{"compound": "Ba1 I4 Tl2", "space_group": "#139", "method": "r2SCAN+rVV10", "net magnetization [Bohr magnetons per atom]": 0.00}
{"compound": "hexagonal perovskite barium vanadium sulfide", "method": "r²SCAN", "net magnetization [Bohr magnetons per atom]": 0.20}
{"compound": "In1 S1 Si1", "space_group": "#166", "method": "HSE", "net magnetization [Bohr magnetons per atom]": 0.00}
{"compound": "H2 In1 Ti2", "space_group": "#139", "method": "r²SCAN", "net magnetization [Bohr magnetons per atom]": 0.00}
{"compound": "C1 N1 Ta1 Zr1", "space_group": "#160", "method": "r²SCAN", "net magnetization [Bohr magnetons per atom]": 0.00}
{"compound": "Ga1 K2 Nb1 S4", "space_group": "#121", "method": "r2SCAN+rVV10", "net magnetization [Bohr magnetons per atom]": 0.00}
{"compound": "As1 Be1 Sc1 Si1", "space_group": "#129", "method": "r²SCAN", "net magnetization [Bohr magnetons per atom]": 0.00}
{"compound": "As8 O13", "space_group": "#160", "method": "r²SCAN", "net magnetization [Bohr magnetons per atom]": 0.00}
{"compound": "Au2Ga2Sb", "space_group": "I4/mmm", "method": "r²SCAN", "net magnetization [Bohr magnetons per atom]": 0.00}
{"compound": "H1 O4 Se1 Tl3", "space_group": "#160", "method": "r²SCAN", "net magnetization [Bohr magnetons per atom]": 0.00}
{"compound": "Cl3 Cu1 Zn1", "space_group": "#167", "method": "r2SCAN+rVV10", "net magnetization [Bohr magnetons per atom]": 0.00}
{"compound": "monoclinic NaSbS2", "space_group": "C2/c", "method": "HSE", "net magnetization [Bohr magnetons per atom]": 0.00}
{"compound": "Sr3CaHfO6", "space_group": "R-3c", "method": "r²SCAN", "net magnetization [Bohr magnetons per atom]": 0.00}
{"compound": "PbTeO3", "space_group": "P41", "method": "r²SCAN", "net magnetization [Bohr magnetons per atom]": 0.00}
{"compound": "Li2 Mn1 Sn1", "space_group": "#216", "method": "r²SCAN", "net magnetization [Bohr magnetons per atom]": 0.00}
{"compound": "Ag3 As1 I6", "space_group": "#146", "method": "r2SCAN+rVV10", "net magnetization [Bohr magnetons per atom]": 0.00}